At the r2SCAN+rVV10 level, Fm-3m VH2(111) on top of Fd-3m MgCu2(111) shows an ideal work of separation of 2.41 J/m^2, a shortest nearest-neighbour distance across the interface of 1.71 Å and a Φ(VH2) − Φ(MgCu2) of 0.07 eV.